First-principles data

Calculations on Rb2FeI4 [No. 11] with r2SCAN+rVV10 yield an E_form of -1.1 eV per atom.

Calculations on LiTiF4 [No. 88] with r2SCAN+U yield an E_form of -3.5 eV per atom.

With r2SCAN+U, we obtain for MnVF5 [C2/c] an E_form of -3.1 eV per atom.

With DFT (r2SCAN), we obtain for RbBi2F7 [Cmmm] an E_form of -2.7 eV per atom.

Calculations on Cs2FeF7 [I4/mmm] with hybrid DFT (HSE06) yield an E_form of -2.2 eV per atom.

With DFT (r2SCAN), we obtain for UPtAs [No. 194] an E_form of -1.0 eV per atom.

With DFT (r2SCAN), we obtain for Ca2Pt2Cd [No. 71] an E_form of -0.9 eV per atom.

Calculations on MnHfF6 [No. 31] with r2SCAN+U yield an E_form of -3.7 eV per atom.